ZrIr2Zn [P4/mmm] (+0.75% (110) biaxial strain) was studied in DFT (r2SCAN) (remark: without LO-TO splitting), where its highest optical phonon frequency at Γ equals 220 cm-1.
Within PET-OMat-S (machine-learned potential), HfZr5N2 [C2] is found to have a polycrystalline shear wave velocity of 2.981 km/s and a Debye characteristic temperature from elastic data of 376.9 K.
In3Ga2AlSb6 [Pmm2] was studied in hybrid DFT (HSE06), where its theoretical energy band gap equals 0.67 eV.
IrNi5 [Cmmm] (-1.5% (010) biaxial strain) was studied in BEEF-vdW, where its density of states within about 0.2 eV of the Fermi energy equals 1.530 states/eV per atom, its spin polarization near EF equals -46.21 % and its highest spin moment of any atom equals 0.679 Bohr magnetons.
CdPtF6 [R-3] was studied in hybrid DFT (HSE06), where its theoretical energy band gap equals 4.43 eV.
In2S2Te [Cc] was studied in SCAN+rVV10, where its ΔEf equals -0.57 eV per atom.
CsTl2I3 [P-3m1] was studied in DFT (LDA), where its elastic stiffness constant C13 equals 21.70 GPa, its elastic stiffness constant C33 equals 26.69 GPa, its elastic stiffness constant C44 equals 18.84 GPa, its Hill-averaged Poisson ratio equals 0.346, its longitudinal sound velocity vl (polycrystalline) equals 2.352 km/s and its polycrystalline shear wave velocity equals 1.141 km/s.
Within optB88-vdW, La2Ir2Pd [C2/m] is found to have a density of states within about 0.4 eV of the Fermi energy of 0.594 states/eV per atom.
NbTi [Cmmm] was studied in DFT (LDA), where its theoretical energy band gap equals 0.00 eV.
Within PET-MAD-S 1.6 (machine-learned potential), CsAuF6 [R-3m] (+0.5% biaxial strain in the (0001) plane) is found to have a volume per atom of 18.8 Å³/atom.
Within EAM (force field), Ag4Al [Immm] (P = 10 GPa) is found to have a lowest optical phonon frequency at Γ (imaginary shown as negative) of 68.59 cm-1.
Within rev-vdW-DF2, Hf2Sn2Te5S3 [P1] is found to have a density of states within about 0.4 eV of the Fermi energy of 0.124 states/eV per atom.